Simulation summary

Q: What does r2SCAN+D3(BJ)-ATM give for the (001) face of CsAu2F7 [C2/c] (thickness t = 12.6 Å)?
A: The ionization energy is 8.15 eV.

Q: What does r2SCAN+SOC give for a neutral copper antisite on the gallium site (3-fold site) in La2Cu3Ga6 [P31m] (33-atom supercell)?
A: The density of electronic states g(E) within roughly 0.4 eV on either side of the Fermi level is 0.481 states/eV per atom.

Q: What does HSE06 give for the (100) face of Zr2Al3 [Fdd2] (thickness t = 7.2 Å)?
A: The calculated bandgap energy is 0.00 eV.

Q: What does PBEsol give for mercury on the gallium site in HfCoNiGa [F-43m] (1 out of 8)?
A: The density of electronic states g(E) within roughly 0.4 eV on either side of the Fermi level is 0.787 states/eV per atom, the spin polarization ratio near the Fermi energy is -2.98 %, the net spin magnetisation per cell is 1.822 μ_B and the highest spin magnetic moment among all atomic sites is 0.191 μ_B.